Calculated properties

SnPb5SiC (I-4) by DFT (r2SCAN) → volume 31 Å³/atom